DFT results

MgZn3STe3 (Pm) by SOGGA -> compression modulus 51 GPa
BaGa4O7 (Pmn21) by LDA -> mean clamped-ion dielectric constant 3.529, direction-averaged n(0) 1.879
Ge3Si2 (I41/amd), neutral germanium self-interstitial (Ge_i), Ge-rich environment, 30 atoms per supercell by r²SCAN -> defect formation enthalpy ΔHf 4.05 eV
Ag3Te (P63/mmc) by HISS -> calculated band gap 0.00 eV
Eu2CN2Cl2 (010) surface (C2/m), d_slab = 10.3 Å by r²SCAN -> surface energy 0.50 J/m2
MgPtO3 (11-20) surface (R3c), d_slab = 5.2 Å by r²SCAN -> ionization energy 6.17 eV
GaTaO4 (Pnc2), (010) surface, 11.6 Å film by HSE06 -> mean nearest-neighbour (NN) spacing 1.897 Å, film thickness (nucleus to nucleus) 11.36 Å, min. internuclear distance 1.801 Å
WPt2 (Cmcm), (001) surface, 9.0 Å film by HSE06 -> workfunction 5.46 eV
RuPt (R-3m), silver substituting for ruthenium (Ag_Ru), on 1 of 16 sublattice sites by BEEF-vdW -> DOS within ~0.4 eV of EF 1.268 states/eV per atom
Co7Cu (Imm2) by PBEsol -> compression modulus 232 GPa
Ta3MoC4 (Pm-3m) by PET-MAD-S 1.6 (machine-learned potential) -> heat of formation -0.52 eV/atom
SrLa4 (I4/mmm), europium substituting for strontium (Eu_Sr), on 1 of 5 sublattice sites by HSEsol -> spin polarization around the Fermi energy 13.69 %, net spin magnetisation per cell 5.269 μ_B, maximum site-projected spin moment 7.272 μ_B
ScFe4Ga4Al4 (I4/mmm) by HSE06 (remark: doubtful: it includes the strain energy of another functional's geometry) -> heat of formation -0.25 eV/atom
CoCuAl (100) surface (P21/m), d_slab = 15.4 Å by vdW-DF-cx (remark: doubtful: it includes the strain energy of another functional's geometry) -> surface energy 2.04 J/m2
Ti6In2O (111) surface (Fm-3m), d_slab = 19.1 Å by r²SCAN -> workfunction 4.41 eV
MgAgZn2 (I-4m2), neutral antisite zinc on the silver sublattice (Zn_Ag), periodic cell with 32 atoms by PBEsol -> DOS within ~0.4 eV of EF 0.291 states/eV per atom
Hf3Pt2Ag3 (P-62m) by HSE06 -> compression modulus 134 GPa
TiPdNiAl (F-43m), neutral Ti-on-Ni antisite, 32-atom cell by PBEsol+SOC -> DOS within ~0.4 eV of EF 0.838 states/eV per atom, net spin magnetisation per cell 0.006 μ_B, maximum site-projected spin moment 0.002 μ_B
V2O3 (R-3), (11-20) surface, 4.8 Å film by PBEsol -> mean nearest-neighbour (NN) spacing 1.862 Å, film thickness (nucleus to nucleus) 4.378 Å, min. internuclear distance 1.724 Å
Sn2NiF6 (P-3), 2D sheet, 1 monolayer by HSE06 -> electron affinity 2.79 eV
Ti2VMoC4 (R3m), W substituting for V, 1 in 4 by HSE06 (remark: doubtful: it includes the strain energy of another functional's geometry) -> substitutional energy 0.87 eV
RbMgBi (P4/nmm), Sb substituting for Bi, 1 in 8 by TM -> substitutional energy -0.32 eV
In3Ga5Sb8 (Pmm2), neutral antimony monovacancy (V_Sb) (site 1 of 6), periodic cell with 32 atoms by LDA -> calculated energy of the lowest unoccupied state relative to the highest occupied state 0.000 eV
Pt4Cu (101) surface (I4/m), d_slab = 9.8 Å by MS-B86bl -> workfunction 5.06 eV